Computed values

| compound | symmetry | method | molybdenum site moment [μ_B] | iron site moment [μ_B] | silicon site moment [μ_B] |
|---|---|---|---|---|---|
| Mo2Fe3Si | P63/mmc | DFT (r2SCAN) | 0.09 | 2.48 | -0.07 |